Computed values

| Crystal | Symmetry | Case | Functional | Remark | Result | expt. |
|---|---|---|---|---|---|---|
| GdC2 | I4/mmm | - | PBEsol | not the ground state; without LO-TO splitting | highest-frequency Γ mode without LO–TO splitting 1638 cm^-1 | - |
| Ni6Pd | No. 71 | - | PBEsol | - | cell length a 2.528 Å; b 3.460 Å; c lattice constant 17.68 Å; ρ 9.848 g/cc; nearest-neighbor distance averaged over all atoms 2.433 Å; shortest bond length from Ni to its first coordination sphere 2.414 Å | - |
| Cu3Co2 | No. 166 | - | EAM (force field) | without LO-TO splitting | highest-frequency Γ mode without LO–TO splitting 291 cm^-1 | - |
| InAlPSb | R3m | +2% biaxial strain in the (0001) plane | CHGNet 0.3.0 (machine-learned potential) | doubtful: it relaxed to a cell whose proportions differ from the given one's by over 8% | total energy per atom referenced to zero strain 2.801 meV per atom; average of the two in-plane principal stresses (tension taken as positive) 0.753 GPa | - |
| GaBNP | No. 187 | +1% (0001) biaxial strain, out-of-plane dimension fixed | r²SCAN+rVV10 | - | mh* (harmonic average over directions) 0.279 m_0 | - |
| Ga4P3As | No. 8 | - | GFN1-xTB (tight binding) | - | mean atomic volume 23 Å³/atom | - |
| RuSi | Fm-3m | at 4.5 GPa | MACE-MPA-0 (machine-learned potential) | - | ΔH relative to P213 698.1 meV per atom | - |
| ilmenite sodium niobium oxide | - | - | r2SCAN | doubtful: it includes the strain energy of another functional's geometry | relative energy E_rel (reference: Pm-3m structure) -24.20 meV per atom | - |
| LiAuF6 | R-3 | +1.6% biaxial strain in the (0001) plane, other dimensions held | SevenNet-0 (machine-learned potential) | without LO-TO splitting | highest-frequency Γ mode without LO–TO splitting 571 cm^-1 | - |
| Pt2Mo-type Ni2V | - | biaxial ε∥ = -1%, (100) plane | PET-OMAD-S (machine-learned potential) | - | total energy per atom referenced to zero strain 2.805 meV per atom; average of the two in-plane principal stresses (tension taken as positive) -4.014 GPa | - |
| Sb2Se2Te | - | sheet, +4.5% biaxial strain in its plane | rev-vdW-DF2 | without LO-TO splitting | highest-frequency Γ mode without LO–TO splitting 173 cm^-1 | - |
| ZrSSe | - | sheet, +1.6% biaxial strain in its plane | GFN1-xTB (tight binding) | - | me* 1.19 m_0 | - |
| gold dioxide (AuO2) | No. 227 | - | r2SCAN | - | mean atomic volume 16 Å³/atom | - |
| Zn4SnO5 | No. 160 | - | PBEsol | - | ρ 5.949 g/cc; nearest-neighbor distance averaged over all atoms 2.001 Å; cell length a 3.246 Å; c lattice constant 42.23 Å; average distance from the Sn site to its 4 nearest neighbors 2.300 Å | - |
| BaLaCd10 | Pmmm | - | PET-MAD-S 1.6 (machine-learned potential) | - | formation enthalpy -0.2 eV atom⁻¹ | - |
| BiSbSe2Te | - | 2D slab, +1.5% equibiaxial in-plane strain | PET-OMat-S+D3(BJ) (machine-learned potential) | - | total energy per atom referenced to zero strain 2.759 meV per atom; mean in-plane 2D stress (positive = tensile) 0.985 N/m | - |
| B2 WTa | - | - | PBEsol | - | formation enthalpy -0.1 eV atom⁻¹ | - |
| Ru3GaC | No. 221 | fixed ZrRu3C cell | PBE | - | lowest ω_opt(Γ) (< 0 if imaginary) -71.81 cm^-1 | - |
| FeNiB2 | Pmn21 | -1% biaxial strain in the (001) plane | SevenNet-0 (machine-learned potential) | - | mean atomic volume 8 Å³/atom | - |
| germanium oxide (GeO2) | No. 15 | biaxial ε∥ = -0.8%, (001) plane | PBE0@PBE | - | theoretical VBM–CBM gap 6.0 eV | unstrained GeO2 (rutile, P42/mnm): band gap 4.68 eV |
| Hf3CoRu2B3 | Amm2 | +2% biaxial strain in the (100) plane | PBEsol | - | average of the two in-plane principal stresses (tension taken as positive) 8.850 GPa | - |
| low quartz (silicon dioxide) | - | biaxial ε∥ = -1%, (0001) plane | PBE+D3(BJ) | doubtful | mh* (harmonic average over directions) 3.317 m_0 | - |
| 6H-carborundum | No. 186 | initial space group P63mc | PET-MAD-S 1.6 (machine-learned potential) | - | relative energy E_rel (reference: R3m structure) -1.25 meV per atom | - |
| chromium monoarsenide (CrAs) | No. 194 | - | SCAN | - | net magnetic moment μ 1.5 μB per atom | CrAs (zincblende, F-43m): saturation moment per atom 1.5 μB (film, 300 K, epitaxial on GaAs(001), field in plane, SQUID magnetometry) |